Calculated properties

crystal & space group & system & functional & remark & isotropic part of the ⁸⁹Y hyperfine tensor [MHz] & ⁸⁹Y uniaxial hyperfine constant (A∥ − a_iso)/2 [MHz] \\
\hline
Hf1 O4 Zr1 & Pc & C_O–Y_Hf center, polar orthorhombic phase, Hf and Zr in alternate (001) planes, charge 0, spin 1/2, on the O site with 2 Hf and 2 Zr at a mean 2.19 Å, about C1 symmetry, nucleus: Y with 7 O at 2.16 to 3.02 Å and 1 C at 2.61 Å, part of the defect, 2.61 Å from the atom with the most spin & r2SCAN on HSE06 geometries & this charge is never the stable one; the isotropic part lacks core polarization & -10.0 & -2.90 \\
orthorhombic Hf1 O2 & Pca21 & Ta_Hf–Y_Hf center, charge +1, spin 1/2, about C1 symmetry, nucleus: Y with 8 O at 2.18 to 3.04 Å, part of the defect, 2.37 Å from the atom with the most spin & HSE06 & the electron may be partly the host's own; the isotropic part lacks core polarization & 1.61 & -0.51 \\